First-principles data

Compound, Space group, System, Theory, Result, lab value
elemental chromium (Cr), Im-3m, under 6 GPa pressure, PET-OMAD-S (machine-learned potential), K0 274 GPa, Cr (Im-3m) at ambient pressure: bulk modulus = 160 GPa (298 K)
B3N2As, I-4m2, -3% strain applied along the [100] axis, DFT (PBEsol), lowest optical phonon frequency at Γ (imaginary shown as negative) 252.1 cm⁻¹, -